Simulation summary

[DFT-r2SCAN] amorphous indium gallium oxide with an atomic In:Ga ratio of 1:2, Ga atom (bonded to 4 O; 2.33 Å from the defect) at interstitial H (charge -1; as a hydroxyl; nearest metals Ga at 2.3 Å, Ga at 2.4 Å, Ga at 2.6 Å, Ga at 3.0 Å and In at 3.3 Å) (remark: not checked against measurements; a learned potential made the glass; metals trap two of the electrons, and in HSE06 such forms are almost never as stable as charge +1; without the cell's charged background, about 0.2 eV higher per unit of positive charge; with the core hole its sign may differ): Ga 1s binding energy shift without final-state effects, relative to the Ga average in the defect-free film = 0.01 eV, initial-state Ga 1s core-level binding energy shift relative to the same atom in the defect-free structure = 0.20 eV
[HSE06 on r2SCAN geometries] glassy Ga₂O₃, O atom (bonded to 3 Ga at 1.83 to 1.98 Å) (the higher in coupling of 2 such), pristine structure from quench run 8 (remark: such values missed their lab check; a learned potential made the glass): ¹⁷O C_Q = 5.67 MHz
[DFT-HSE06] Si dangling bond (backed by two O and one Si) with added S near the interface of SiO2 on Si0.75Ge0.25(110) strained to Si, 1.4 Å deep in a-SiO₂, measured from interface 1 (remark: one site in one model; the site was built around H, so may be tight; a lower structure may be missing; the passivant also bonds to other atoms; not checked against measurements): S binding energy at fixed charge state q = +1 (free-atom reference, positive = bound) = 2.98 eV, S binding energy at fixed charge state q = 0 (free-atom reference, positive = bound) = 3.19 eV, S binding energy at fixed charge state q = -1 (free-atom reference, positive = bound) = 4.77 eV, Eb vs. free S atom (EF = EV of Si₀.₇₅Ge₀.₂₅, positive when bound) = 3.19 eV, energy released on binding a free S atom with the Fermi level in the middle of the Si₀.₇₅Ge₀.₂₅ band gap = 3.99 eV, S removal energy referenced to the free atom at EF = Ev + Eg of Si₀.₇₅Ge₀.₂₅ (positive if bound) = 4.43 eV
[HSE06 on r2SCAN geometries] amorphous indium gallium oxide with an atomic In:Ga ratio of 3:1, O atom (bonded to 2 In and 2 Ga; 2.44 Å from the defect) at an O vacancy holding two H (charge 0; as two H on metals; the missing O was bonded to 3 In and 1 Ga; nearest metals In at 2.1 Å, Ga at 2.2 Å, In at 2.3 Å, In at 2.4 Å and In at 3.3 Å) (remark: such values missed their lab check; a learned potential made the glass): ¹⁷O C_Q = 3.41 MHz
[rev-vdW-DF2//r2SCAN+rVV10] unpassivated ZrN(100) surface, etch step *Zr + *NH2 + HCl(g) → *Zr-Cl + NH3(g) (HCl turning NH2 into NH3; once the site has reacted with 2 HCl), 1.36 nm² surface cell (remark: not checked against measurements): adsorption energy before reaction (negative if bound) = -0.79 eV, energy of reaction between the separated reactants and the separated products = -0.86 eV, energy change from the separated reactants to the products as adsorbed, desorption not included = -2.26 eV
[DFT-PBEsol] clean (0001) surface of cobalt, band of the Co-O stretch of O bonded to three Co and Mo (mixed with the Mo-O stretch of O bonded to three Co and Mo; one mode per cell) at the reacting site after the step MoOCl4 → MoOCl3* + Cl*, cell area 0.8 nm² (remark: not checked against measurements; the product may have lower forms): infrared intensity per cell for polarization perpendicular to the surface = 0.9 km/mol
[HSE06 (partly with r2SCAN force constants) + T-matrix and Boltzmann transport] rhombohedral ZnInGaO₄ [R3m, No. 160], Sr atom occupying a Ga lattice site (SrGa), ordered model, q = -1, n_def = 1×10²⁰ cm⁻³, without phonon-carrier scattering (remark: the same calculation in r2SCAN missed its lab check on dopants that give free carriers; the real, disordered material conducts heat much less well): avg. phonon-defect scattering rate (ΔM only, f = 0.5 THz) = 0.00037 ns⁻¹, avg. phonon-defect scattering rate (ΔM only, f = 1 THz) = 0.0060 ns⁻¹, avg. phonon-defect scattering rate (ΔM only, f = 1.5 THz) = 0.036 ns⁻¹, avg. phonon-defect scattering rate (ΔM only, f = 2 THz) = 0.098 ns⁻¹, avg. phonon-defect scattering rate (ΔM only, f = 3 THz) = 0.17 ns⁻¹, avg. phonon-defect scattering rate (ΔM only, f = 4 THz) = 2.0 ns⁻¹
[DFT-r2SCAN] amorphous phase of In-Ga-Zn-O with 5:1:6 cation stoichiometry, O atom (bonded to 2 In and 2 Zn; 3.89 Å from the defect) at an O vacancy holding one H (charge +1; as H on metal; the missing O was bonded to 3 In; nearest metals In at 2.1 Å, In at 2.3 Å, In at 2.5 Å, Zn at 3.4 Å and In at 3.5 Å) (remark: not checked against measurements; a learned potential made the glass; without the cell's charged background, about 0.2 eV higher per unit of positive charge; with the core hole its sign may differ): O 1s binding energy shift without final-state effects, relative to the O average in the defect-free film = -0.25 eV, initial-state O 1s core-level binding energy shift relative to the same atom in the defect-free structure = 0.03 eV
[DD-RSH-CAM] rhombohedral BaTiO₃ [R3m, No. 160], Rh atom occupying a Ti lattice site (RhTi) (remark: a charge may not be stable; less sure for a partly filled d or f shell; the carriers may be the host's own): (3+/1+) charge transition level above the VBM = 0.97 eV, (3+/1+) charge transition level below the CBM = 4.22 eV
[PBEsol on r2SCAN geometries] cubic ZnS [F4̄3m, No. 216], interstitial Na atom at an intrinsic stacking fault (ISF) on (111), q = +1 (remark: not checked against measurements): minimum segregation energy over sites in the planar fault, for the side of the polar fault on which the defect has the lower energy, negative if bound to the fault = -0.420 eV
[r2SCAN on r2SCAN+rVV10 geometries] fluorinated wurtzite ZnO(10-10), with 11.9 F per nm², surface O atom (bonded to 4 Zn; 1.7 Å below the adsorbate-free surface's top heavy atom) beside reacted XeF2 (split into FXe (on O) and F (on Zn)), coverage 0.75 per nm² (remark: the surface is metastable, as it has a lower form; other products may be lower): ground-state q_Bader(O) = -1.23 e, final-state Bader charge of O, including the core-hole charge = -0.78 e
[DFT-PBEsol] cation-codoped polar orthorhombic Hf₀.₅Zr₀.₅O₂ containing Al (6.25% of cation sites) and W (3.12% of cation sites), stress-free boundary conditions, one quasirandom Zr₁₅Hf₁₄Al₂WO₆₄ simulation cell, whole-cell polarization switching that swaps polar and spacer layers (remark: the same calculation in r2SCAN+rVV10 missed its lab check; another path to the same state is lower; real films switch at far lower fields): ideal coercive field from the steepest point of the switching energy profile, forward = 9.8 MV/cm, Ec (intrinsic, max. path slope, backward) = 9.5 MV/cm
[ωB97X-D3(BJ)] Pt(CH₃)₂(cod)(g) + AlH(CH₃)₂(g) → PtH(CH₃)(cod)(g) + Al(CH₃)₃(g), cod: 1,5-cyclooctadiene: ΔrS(298 K, 1 bar) = 10.6 J/(mol K), zero-point energy difference (products minus reactants) = 0.1 kJ mol⁻¹
[r2SCAN+rVV10 on r2SCAN geometries] amorphous La₂Si₂O₇ with one added Ga atom, average of the lowest-energy sites of the cells (remark: not checked against measurements; a learned potential made the glass): (3+/1+) charge transition level above the VBM = 2.81 eV, (1+/0) charge transition level above the VBM = 3.83 eV
[RPBE on rescaled r2SCAN geometries] tetragonal W₂N [I4₁/amd, No. 141], unsupported Ø 0.55 nm nanowire with [110] axial orientation, made, 12 atoms/cell, cell formula W₈N₄ (remark: partly reconstructed from the ideal cut; functionals differ widely on its moments; its moments gain little, and may vanish with more k-points): electronic DOS per atom at the Fermi energy (smearing applied, Fermi energy in the bandgap) = 0.492 states/(eV atom)
[DFT-r2SCAN] vanadium in place of an copper atom in amorphous Cu₅₀Ta₅₀, unweighted average over sites (remark: a learned potential made the glass): Bader effective charge of V, positive for electron loss = 0.43 e, Bader atomic volume of V = 11.3 Å3, magnetic moment per V atom = 0.8 μB, nearest-neighbor distance of V = 2.47 Å
[PBEsol with a finer k-mesh on r2SCAN+rVV10 geometries] a shorted capacitor of polar (Pca21) Hf0.5Zr0.5O2 (001) between N-ended TiN(111) electrodes, 8 cation planes thick, ordered alloy, rock-salt TiN strained to fit the film, abrupt single-domain model, polarization counted from cubic fluorite, with 1/2 O removed for each outermost cation at its top interface, polarized toward the top interface (remark: the same calculation in HSE06 missed its lab check; an electrode reconstructed): Schottky barrier for electrons ΦBn (P away from the contact) = 2.25 eV, n-type SBH (polarization into the interface) = 2.44 eV, Φp (P pointing away from the interface) = 1.82 eV, hole barrier height for polarization directed toward the interface = 1.63 eV
[HSE06 on r2SCAN geometries] AlAs (F-43m) with Zn on 6.25% of the Al sites (1.4×10²¹ cm⁻³), periodic array of neutral dopants, at the undoped r2SCAN lattice, no spin-orbit coupling (remark: not checked against measurements): ΔEV on doping (host-core aligned) = 0.174 eV, Bloch character retained by the valence band edge = 93 %, Zn share of the VB edge = 3.7 %, conduction-band shift ΔEc relative to the undoped crystal, aligned at the host cores = 0.108 eV, Bloch spectral weight of the CB edge = 99 %, atom-projected weight of Zn at the conduction band edge EC = 2.6 %
[r2SCAN+rVV10] PSG with a cation fraction P/(P + Si) of 1/9 (model Si₃₂P₄O₇₄), reaction P-O + H2S → P-SH + H-O of one molecule with one P-O bond, prior to gas exposure, at one typical 1.58 Å bond between the P to be attacked (bound to 4 O) and the leaving O (bound to 2 P, bond angle 132°) (remark: the glass is a bond-switching model): net atomic charge on the attacked P (Bader) = 3.76 e, Bader charge of the leaving oxygen = -1.55 e
[DFT-PBEsol] Mo at the Cu/TiN coincidence phase boundary with (111) planes facing each other and N-terminated TiN, 1 solute per 0.66 nm², 4:3 surface unit cell match, twist angle 30°, TiN strain -2.4% and -2.4% (remark: the same calculation in r2SCAN missed its lab check; an idealized interface, with no sites tried inside the TiN; the two sides sheared, so it depends on the coverage): change in ideal work of separation per segregant atom, Rice-Wang thermodynamic model, segregant on the Cu fracture surface (negative if embrittling) = 1.93 eV
[PBEsol ΔSCF on r2SCAN+rVV10 geometries] amorphous HfO₂ with 6.7 F atoms/nm², surface Hf atom (bonded to 5 F and 2 O; 1.7 Å below the adsorbate-free surface's top heavy atom) beside reacted XeF2 (split into Xe (with no bond to the surface) and 2 × F (on Hf)), areal coverage of 0.84 per square nanometer (remark: its lab check passed, but had no case like this; one small patch, and a learned potential made the glass; the surface is metastable, as it has a lower form; its calibration, in a metal, may not carry over; other products may be lower; less sure for a transition metal in a compound): Hf 4f7/2 BE (vs. E_vac of the adsorbate-free surface, one-point calibration to experiment) = 23.54 eV
[PW6B95-D3(BJ)//ωB97X-D3(BJ)] gas-phase oxidative addition of H₂O to Ir(CH₂CHCH₂)(CO)₂ to form IrH(CH₂CHCH₂)(OH)(CO)₂ (remark: the same calculation in ωB97M-V missed its lab check on transition metals' reaction enthalpies): heat of reaction ΔH at 298 K = 36.4 kJ mol⁻¹
[PBEsol on r2SCAN geometries] extra Zn atom in borophosphosilicate glass with 3 B and 2 P per 14 Si, εF = Eg/2, referenced to the VBM (remark: not checked against measurements; the glass is a bond-switching model; no lower charge was tried): thermodynamically stable charge state = 0.00 e
[rev-vdW-DF2] β-phase Si₃N₄ (0001) surface with areal densities of 6.0 OH/nm² and 6.0 NH/nm², band of the O-H stretch of hydrogen-bonded OH bonded to Si (the higher in wavenumber of 2 such; 2 modes per cell) at the reacting site after the step O-H* + Hf(NMe2)4 → O-Hf(NMe2)3* + HNMe2, cell area 1.5 nm² (remark: such values missed their lab check in r2SCAN+rVV10; the product may have lower forms): intensity-weighted harmonic frequency ΣI_iω_i/ΣI_i = 3329 cm⁻¹
[optB88-vdW//rev-vdW-DF2] reaction Pt(MeCp)(CH3)3(g) → Pt(s) + 5 C(s) + 4 CH4(g) (remark: this method missed its lab check, putting depositions too far uphill): ΔE_rxn (electronic) = -4.93 eV, free energy of reaction, ΔGr, at 200 °C and a partial pressure of 1 bar for each gas = -6.59 eV, free energy of reaction, ΔGr, at 300 °C and a partial pressure of 1 bar for each gas = -6.90 eV, free energy of reaction, ΔGr, at 400 °C and a partial pressure of 1 bar for each gas = -7.20 eV
[CCSD(T)//ωB97X-D3(BJ)] gas-phase dissociative electron attachment e⁻ + MgCp(SMe) → Mg(SMe) + Cp⁻ (remark: not checked against measurements): reaction threshold energy from thermochemistry at 0 K = 1.84 eV
[DFT-r2SCAN] tetragonal TiAl₃ [I4/mmm, No. 139], migration of the Br interstitial, Br displacing Al from its lattice site at rest, top saddle point for migration within (001), 3 Al + 2 Ti neighbours, Al host atoms off their ideal sites: QTAIM atomic charge q(Br) = -1.46 e, Br Bader volume = 21.4 Å3
[DFT-HSE06] alpha-Al₂O₃, Y atom occupying an Al lattice site adjacent to a Zn atom occupying an Al lattice site (YAl–ZnAl), charge 0, spin 1/2, about C1 symmetry, nucleus: Al with 6 O at 1.84 to 1.98 Å, 1.87 Å from the atom with the most spin (remark: the isotropic part lacks core polarization): isotropic ²⁷Al HFCC = -19.4 MHz, ²⁷Al dipolar hyperfine coupling b (A∥ = a_iso + 2b) = 0.96 MHz
[DFT-HSE06] carbon interstitial near the interface of nitrided SiO₂ on polar 4H-SiC surfaces, 5.5 Å into the amorphous SiO2 from interface 1, the Si face, (0001), of 4H-SiC against nitrided SiO2, bonded to 1 O + 1 Si at charge +2, bonded to 1 O + 2 Si at charge -1 (remark: one site in one model; shallow levels aren't counted; includes a wider rearrangement of the stack): equilibrium charge state for EF = E_VBM of 4H-SiC = 2 e, q at EF = E_CBM (4H-SiC) = 0.00 e
[optB86b-vdW on r2SCAN geometries] hexagonal TaN [P6̄2m, No. 189], vacancy-mediated Mn diffusion, substituting for Ta, as a complex with a vacant Ta site (remark: the same calculation in r2SCAN missed its lab check; may not be converged with the cell's size): Ea for diffusion at constant cv = 4.46 eV
[DFT-HSE06] zinc-blende GaP [F-43m], Li on Ga's site, charge -1, spin 1/2, about C3v symmetry, nucleus: P with 3 Ga at 2.34 Å and 1 Li at 2.54 Å, with the most spin: ∫(ρ↑ − ρ↓) dV over the atom's Voronoi cell = 0.443 electrons, s contribution to the site's PAW-sphere spin magnetisation = 0.011 electrons, atomic p spin population ρp (PAW sphere) = 0.255 electrons
[DFT-r2SCAN] Mn substituting for Si at the (113) twin boundary in C54 TiSi2, one solute atom per 0.72 nm², with a the shortest axis and c the longest (remark: not checked against measurements; the fracture surfaces are metastable; may depend strongly on the coverage): ΔW_sep per solute atom (Rice-Wang), solute at the most stable site of either fracture surface, negative for embrittlement = 0.17 eV, change in ideal work of separation per area, solute in its most stable free-surface site on either side = 0.04 J m⁻², fracture-surface segregation energy, lowest over the sites of both surfaces, relative to substitutional solute in bulk TiSi₂ (negative = attractive) = -1.53 eV